Computed values

## clean Ge(100)-p(2×2) with buckled dimers, N atom (bonded to 2 C and Sn, and to Ge of the surface; one of 2 alike) of intact adsorbed Sn(NMe2)4, areal coverage of 0.78 per square nanometer
r²SCAN+rVV10 results
remark: at best metastable, as a reacted form is lower
bond length N-C: 1.47 Å
bond length N-Sn: 2.23 Å
bond length N-Ge (to the surface): 2.06 Å
height above the adsorbate-free surface's top heavy atom: 1.2 Å

## amorphous In-Ga oxide (In:Ga = 1:1), O atom (bonded to 1 In and 2 Ga; 2.73 Å from the defect) at interstitial H (charge -1; as a hydroxyl; nearest metals In at 2.4 Å, Ga at 2.4 Å, Ga at 2.5 Å, Ga at 2.8 Å and Ga at 3.1 Å)
LAK on r²SCAN geometries results
remark: such values missed their lab check; a learned potential made the glass; it may ionize in a larger cell; metals trap two of the electrons, and in HSE06 such forms are almost never as stable as charge +1
quadrupole coupling C_Q of ¹⁷O: 3.55 MHz